DFT results

Task: estimate the r2SCAN result for the indium zirconium fluoride In₃ZrF₇ (space group No. 1).
Answer: refractive index for light polarized at θ = 54° from z and φ = 85° from x 1.913, refractive index for light polarized at θ = 49° from z and φ = −43° from x 2.037 and refractive index for light polarized at θ = 61° from z and φ = −161° from x 2.105

Task: estimate the r2SCAN and r2SCAN+rVV10 result for the magnesium mercury cadmium telluride MgHg₂CdTe₄ (space group No. 121).
Answer: ordinary index of refraction n_o (E ⊥ c) 3.003 and n (E ∥ c) 2.948

Q: What does r2SCAN give for the yttrium copper sulfide YCuS₂ (space group No. 19)?
A: The index of refraction for a-polarized light is 2.666, the refractive index n_b (E ∥ b) is 2.867 and the n (E ∥ c) is 2.840.

Q: What does r2SCAN and r2SCAN+rVV10 give for the zinc beryllium telluride ZnBeTe₂ (space group No. 160)?
A: The ordinary index of refraction n_o (E ⊥ c) is 2.701 and the n (E ∥ c) is 2.726.

Q: What does r2SCAN give for β-tin(II) fluoride (space group No. 19)?
A: The index of refraction for a-polarized light is 1.785, the refractive index n_b (E ∥ b) is 1.807 and the n (E ∥ c) is 1.808.

Q: What does r2SCAN give for the potassium sodium tin fluoride KNaSnF₆ (space group No. 33)?
A: The index of refraction for a-polarized light is 1.376, the refractive index n_b (E ∥ b) is 1.383 and the n (E ∥ c) is 1.379.

Task: estimate the r2SCAN result for AlAgGeSe₄ (space group No. 82).
Answer: ordinary index of refraction n_o (E ⊥ c) 2.558 and n (E ∥ c) 2.591

Q: What does r2SCAN and r2SCAN+rVV10 give for SmCsGeS₄ (space group No. 19)?
A: The index of refraction for a-polarized light is 2.215, the refractive index n_b (E ∥ b) is 2.171 and the n (E ∥ c) is 1.975.

Q: What does r2SCAN give for Mg₃B₇O₁₃F boracite?
A: The ordinary index of refraction n_o (E ⊥ c) is 1.611 and the n (E ∥ c) is 1.585.

Task: estimate the r2SCAN result for Ba₁₂Cl₅F₁₉ (space group No. 189).
Answer: ordinary index of refraction n_o (E ⊥ c) 1.612 and n (E ∥ c) 1.620

As measured, GaO(OH) (orthorhombic, Pnma) has a refractive index of 1.84 (single value). As measured, GaO(OH) (orthorhombic, Pnma) has a refractive index of 1.84.
Q: What does r2SCAN give for beta-gallium oxide hydroxide (space group No. 31)?
A: The index of refraction for a-polarized light is 1.905, the refractive index n_b (E ∥ b) is 1.918 and the n (E ∥ c) is 1.904.

Task: estimate the r2SCAN and r2SCAN+rVV10 result for the magnesium cadmium selenide MgCdSe₂ (space group No. 160).
Answer: ordinary index of refraction n_o (E ⊥ c) 2.288 and n (E ∥ c) 2.271

Task: estimate the r2SCAN result for MgCu₂SiSe₄ (space group No. 121).
Answer: ordinary index of refraction n_o (E ⊥ c) 2.636 and n (E ∥ c) 2.771

Task: estimate the r2SCAN and r2SCAN+rVV10 result for Al₄P₆S₁₈ (space group No. 5).
Answer: refractive index for light polarized at θ = 1° from z and φ = 0° from x 2.036, index of refraction for a-polarized light 2.544 and refractive index n_b (E ∥ b) 2.545

Task: estimate the r2SCAN result for LiH2PO4 (space group Pna21).
Answer: index of refraction for a-polarized light 1.485, refractive index n_b (E ∥ b) 1.502 and n (E ∥ c) 1.500

Q: What does r2SCAN give for γ-Cu₃SbS₃?
A: The index of refraction for a-polarized light is 3.078, the refractive index n_b (E ∥ b) is 2.853 and the n (E ∥ c) is 3.205.

Task: estimate the r2SCAN result for Al₂Sr₂SiO₇ (space group No. 4).
Answer: refractive index for light polarized at θ = 46° from z and φ = 180° from x 1.671, refractive index n_b (E ∥ b) 1.672 and refractive index for light polarized at θ = 44° from z and φ = 0° from x 1.673

Experimentally, KF·2H2O (Pmc21) has a refractive index of 1.352 (at 589 nm).
Q: What does r2SCAN and r2SCAN+rVV10 give for KF·2H₂O (space group No. 26)?
A: The index of refraction for a-polarized light is 1.381, the refractive index n_b (E ∥ b) is 1.374 and the n (E ∥ c) is 1.387.

Task: estimate the r2SCAN result for the tungsten molybdenum telluride W₂MoTe₆ (space group No. 156).
Answer: ordinary index of refraction n_o (E ⊥ c) 4.165 and n (E ∥ c) 2.606

In experiments on GeO (amorphous), the refractive index is 1.78.
Q: What does r2SCAN give for GeO (germanium(II) oxide) (space group No. 19)?
A: The index of refraction for a-polarized light is 2.368, the refractive index n_b (E ∥ b) is 2.726 and the n (E ∥ c) is 2.469.

Task: estimate the r2SCAN result for TeS₂ (tellurium disulfide) (space group No. 5).
Answer: refractive index for light polarized at θ = 87° from z and φ = 180° from x 2.530, refractive index n_b (E ∥ b) 2.944 and refractive index for light polarized at θ = 3° from z and φ = 0° from x 3.436

Q: What does r2SCAN give for Be₂SeS (space group No. 122)?
A: The ordinary index of refraction n_o (E ⊥ c) is 2.300 and the n (E ∥ c) is 2.300.

Task: estimate the r2SCAN and r2SCAN+rVV10 result for NH₄BAsO₄F (space group No. 9).
Answer: refractive index for light polarized at θ = 13° from z and φ = 0° from x 1.569, refractive index for light polarized at θ = 77° from z and φ = 180° from x 1.592 and refractive index n_b (E ∥ b) 1.605

Q: What does r2SCAN give for Tb₄Na₅Si₄O₁₆F (space group No. 82)?
A: The ordinary index of refraction n_o (E ⊥ c) is 1.721 and the n (E ∥ c) is 1.734.